With r2SCAN+rVV10, we obtain for a 180° domain wall of (100) orientation in ZrO2 in its polar orthorhombic Pca2_1 structure (with the tetragonal pattern kept and the polar layers in register) (remark: not checked against measurements) a domain wall energy density of 214.7 mJ/m², a domain-wall propagation barrier for one step of the whole wall, O crossing the cation plane of 845.0 mJ/m², a change in polarization across the wall, with oxygen crossing the cation plane of 132.8 μC/cm² and a domain-wall expansion (wall-normal) of 2 pm.

Calculations on a 180° domain wall of (110) orientation in Hf0.5Zr0.5O2 in its polar orthorhombic Pca2_1 structure (with the tetragonal pattern kept and the polar layers in register, cations ordered in planes that alternate along c) with r2SCAN+rVV10 (remark: not checked against measurements; the cell's two walls differ) yield a domain wall energy density of 342.6 mJ/m² and a rigid-wall hopping barrier for one step, O staying in its cation tetrahedron of 69.9 mJ/m².

With LDA on r2SCAN+rVV10 geometries, we obtain for the 180° domain wall on (31-40) in wurtzite CuI (an IDB* with a kink every 3½ cells, whose step moves those kinks) (remark: not checked against measurements; a lower form on the path isn't counted) a domain wall energy density of 21.4 mJ/m² and an Ea for one-step motion of the whole domain wall, per unit area of 48.7 mJ/m².

Calculations on a 180° domain wall of (010) orientation in HfO2 in its polar orthorhombic Pca2_1 structure (with the tetragonal pattern kept and the polar layers in register) with HSE06 on r2SCAN+rVV10 geometries (remark: not checked against measurements) yield a domain wall energy density of 365.2 mJ/m² and a domain-wall propagation barrier for one step of the whole wall, O crossing the cation plane of 557.6 mJ/m².

With HSE06 on r2SCAN+rVV10 geometries, we obtain for the 180° domain wall on (10-10) in R3c LiNbO3 (the X wall, at +2% biaxial strain across the polar axis) (remark: not checked against measurements; the cell's two walls differ) a domain wall energy density of 198.8 mJ/m² and an Ea for one-step motion of the whole domain wall, per unit area of 20.6 mJ/m².

Calculations on a 180° ferroelectric domain wall lying in the (21-30) plane of wurtzite GaN (at +2% biaxial strain transverse to the polar axis, IDB* domain wall, kink-to-kink distance 2½ cells, step carried by the kinks already present) with r2SCAN+rVV10 (remark: not checked against measurements) yield a domain wall energy density of 344.4 mJ/m², an Ea for one-step motion of the whole domain wall, per unit area of 180.2 mJ/m², an electric field at which the barrier to whole-wall motion vanishes at 0 K of 23 MV/cm and a polarisation change across the domain wall of 253.5 μC/cm².